Simulation summary

* TiVSi4 in F222, (001) plane strained biaxially by +3%: r²SCAN maximum first-shell bond length around vanadium 2.814 Å, perpendicular strain ε⊥ along the (001) normal -0.991 %
* CaMg5Se6 in C2/m, -0.8% biaxial strain in the (100) plane: HSE06 average electron effective mass 0.34 m_e
* Pt8Sc2As in P4/mmm: r²SCAN density of states within about 0.4 eV of the Fermi energy 0.386 states/eV per atom
* GeSi5 in P2/c, (001) plane strained biaxially by +1%: PBEsol strain energy per atom 2.035 meV/atom, mean in-plane stress (negative in compression) 1.576 GPa
* Co8AgNiPt2 in P2/m, uniaxial strain ε = +1% along [010]: PET-OMat-S (machine-learned potential) strain energy per atom 0.448 meV/atom, σ_uniaxial (tensile > 0) 1.136 GPa
* VNbLi2Se4 in P-6m2: PBEsol lattice parameter along the a axis 3.426 Å, length of lattice vector c 13.40 Å, density 5.774 g/cm^3, average nearest-neighbor distance 2.566 Å
* TiTa2Mo in P4/mmm: PBEsol volume 16.7 Å³/atom
* NbLu2KO6 in P21/c: r²SCAN harmonic average of the effective mass of holes over crystal directions 2.964 m_e
* Ca3PdGa3Ge2 in P-62m: LAK density of states within about 0.2 eV of the Fermi energy 0.294 states/eV per atom
* HgAgF5 in Immm: SevenNet-0 (machine-learned potential) (remark: doubtful: it relaxed to a cell whose proportions differ from the given one's by over 8%) formation energy from the elements -1.13 eV per atom
* Be2Hf in P6/mmm, +2.25% uniaxial strain along [11-20]: r²SCAN density of states within about 0.2 eV of the Fermi energy 0.491 states/eV per atom, Fermi velocity averaged over the Fermi surface 5.480 10⁵ m/s, strain energy per atom 4.739 meV/atom, σ_uniaxial (tensile > 0) 5.254 GPa
* Ag2LaO4 in I41/a: r²SCAN volume 13.8 Å³/atom
* InAl5P2As4 in P3m1, -1.5% biaxial strain in the (0001) plane, other dimensions held: HLE17 threshold energy for strong absorption (10 per micrometer) 2.981 eV, reflectance (589 nm) 25.31 %, refractive index at a wavelength of 589 nm 3.022, Im(ñ) at 589 nm 0.099, refractive index at a wavelength of 193 nm 1.913, Im(ñ) at 193 nm 2.611
* BiAg2SbO4 in C2: PBEsol lowest ω_opt(Γ) (< 0 if imaginary) 27.11 cm⁻¹
* Bi4As4Se8TeS3 in Pm: rev-vdW-DF2 calculated E_gap 0.20 eV
* Ca3NiN2O in P4/mmm: PBEsol (remark: not the ground state) volume 14.5 Å³/atom
* Cu4AgBa2Sb3 in P-4m2: PBEsol volume 22.0 Å³/atom
* SrCa3Au4 in P3m1: r²SCAN formation energy from the elements -0.60 eV per atom
* Sc3CrN in Pm-3m: MS2 (remark: not the ground state) volume 17.8 Å³/atom
* AgCo4 in I4/m: PBEsol total magnetic moment per atom 1.31 μB per atom
* IrTa in Pm-3m: PBEsol (remark: without LO-TO splitting) highest Γ-point phonon frequency 73 cm⁻¹
* V2TiSrO8 in C2/m: r²SCAN calculated smallest valence-to-conduction band gap at the same k-point 2.775 eV
* Hf4O4TeS3 in I4mm, I4mm-type order, 57% pairs of dissimilar atoms: HSE06+D3 lattice parameter along the a axis 4.866 Å, length of lattice vector c 16.83 Å, density 8.348 g/cm^3, average nearest-neighbor distance 2.345 Å
* TiSi3O8 in P2/m: optB88-vdW calculated E_gap 1.22 eV